Computed values

compound	space group	system	method	remark	result
K2ThAu2Te4	C2/m	(100) surface, 8.1 Å film	HSE06 hybrid DFT	-	surface energy 0.17 J/m²
Cd2ZnS2Te	P3m1	neutral Te on the Cd site (site 1 of 4), simulation box of 36 atoms	HSE06 hybrid DFT	-	calculated widest gap near the Fermi level 1.528 eV; calculated gap between filled and empty levels 1.528 eV
ThOsSi3	I4mm	-	r2SCAN meta-GGA	-	formation energy -0.69 eV per atom
LaScP	I4/mmm	substitutional Y on the Sc site, 1 out of 10	r2SCAN+SOC	doubtful: it includes the strain energy of another functional's geometry	substitution energy 0.37 eV
CuGaAl	P4/nmm	neutral Cu on the Al site, simulation box of 24 atoms	r2SCAN meta-GGA	-	mean outward shift of the defect site's first shell of neighbours 0.024 Å; largest shift of a host atom 0.055 Å
TaSi2	P3212	substitutional Sn on the Ta site, 1 out of 9	PET-OMAD-S (machine-learned potential)	-	substitution energy 4.97 eV
ZrSnPtSe6	Cm	-	rev-vdW-DF2	-	electron effective mass 0.64 electron masses
NbRuNiAl	F-43m	-	HISS	-	calculated band gap 0.00 eV
CuAl5	-	(110) slab, t_film ≈ 9 Å, surface ∥ parent {111}_cubic, outermost Al → In	HSE06 hybrid DFT	-	work function 4.06 eV
Y5RuAg4	P4/mmm	-	GGA-PBEsol	-	density of states within about 0.2 eV of the Fermi level 0.676 states/eV per atom
ordered InP0.5Sb0.5	P21/m	-	r2SCAN meta-GGA	-	density of states within about 0.2 eV of the Fermi level 0.372 states/eV per atom
Ti2PtSiGe	Pmc21	-	rev-vdW-DF2	doubtful: it includes the strain energy of another functional's geometry	formation energy -0.73 eV per atom
Au8Ag3In2(110) slab	Cmmm	14.0 Å thick film	AM05	-	work function 4.41 eV
ScHf3Ir12	P4/mmm	neutral vacancy on the Hf sublattice (site 2 of 2), simulation box of 32 atoms	v2-sregTM	-	density of states within about 0.4 eV of the Fermi level 0.832 states/eV per atom
SrHOCl	P63mc	(11-20) surface, 4.1 Å film	r2SCAN meta-GGA	-	electron affinity 1.47 eV
Sn3Si6C	Imm2	-	PET-MAD-S 1.6 (machine-learned potential)	-	shear modulus (Hill average) 42.53 GPa; Young's modulus (Hill average) 108.0 GPa; Poisson's ratio (Hill average) 0.269; Vickers hardness (empirical estimate) 6.422 GPa; longitudinal speed of sound in a polycrystal 5.728 km/s; transverse speed of sound in a polycrystal 3.218 km/s
Fe10GaSn5	Immm	-	GGA-PBEsol	-	mean distance from Sn to its 12 nearest neighbours 2.772 Å
Hg3Zn4Te7	P1	Al substituting for Hg (site 1 of 3), 1 in 6	HSE06 hybrid DFT	doubtful: it includes the strain energy of another functional's geometry	substitution energy 0.41 eV
CePd2Al2In6	C2/m	-	GGA-PBEsol	-	volume 21.2 Å³ per atom
FePSe	P21/c	neutral vacancy on the P sublattice, simulation box of 48 atoms	TM	-	net spin moment of the cell 5 μB; largest spin moment on one atom 1.912 μB
Pd3In	Pm-3m	substitutional Mn on the In site, 1 out of 8	HSE06 hybrid DFT	-	density of states within about 0.4 eV of the Fermi level 0.539 states/eV per atom; spin polarisation near the Fermi level -1.43 %; net spin moment of the cell 4.492 μB; largest spin moment on one atom 4.467 μB
Mg5Zn(11-20) slab	P-6m2	7.8 Å thick film	GGA-PBEsol	-	density of states within about 0.2 eV of the Fermi level 0.474 states/eV per atom
CdZn2S2Te	Imm2	-	r2SCAN meta-GGA	-	formation energy -0.76 eV per atom
CaTiF6	C2/m	substitutional Lu on the Ca site, 1 out of 4	GGA-PBEsol	-	net spin moment of the cell 1 μB; largest spin moment on one atom 0.261 μB